Task: estimate the PBEsol result for the band of the Ge-O stretch of OH bonded to Ge (one mode per cell) at the reacting site after the step H2O(g) → OH* + H* (at the two atoms of one dimer (bare Ge and bare Ge)) on otherwise H-covered Si(001)-2×1 (2.4 nm² cell) (remark: the product may have lower forms).
Answer: mean length of the bonds involved in the stretch 1.807 angstrom